DFT results

| formula | functional | remark | thermodynamic threshold energy at 0 K [eV] |
|---|---|---|---|
| reaction Sn(SH)3(g) + e⁻ → Sn(SH)2⁺(g) + SH(g) + 2e⁻ | CCSD(T)//ωB97X-D3(BJ) | not checked against measurements | 10.06 |